Calculations on [ZrF7]3- (solvent: water) (capped octahedral, singlet) with B3LYP-D4/C-PCM with no outer waters yield a minimum Zr–F bond length of 2.084 Å and a longest bonded Zr–F distance of 2.108 Å.